First-principles data

According to r2SCAN meta-GGA, Ru (ruthenium) in P6_3/mmc, #194 (in biaxial tension in (10-10), equal strains in the plane, free along its normal) has a distance between the Ru-Ru neighbours that the load stretches most (at 0% biaxial strain) of 2.704 Å, a distance between the Ru-Ru neighbours that the load stretches most (at 0.8% biaxial strain) of 2.726 Å, a distance between the Ru-Ru neighbours that the load stretches most (at 2% biaxial strain) of 2.758 Å and a distance between the Ru-Ru neighbours that the load stretches most (at 4% biaxial strain) of 2.812 Å.

According to r2SCAN meta-GGA, RuAl (ruthenium aluminide) in Pm-3m, #221 (in biaxial tension in (100), equal strains in the plane, free along its normal) (remark: run without spin, though a magnetic state lies lower at the highest stress) has a distance between the Ru-Ru neighbours that the load stretches most (at 10% biaxial strain) of 3.279 Å.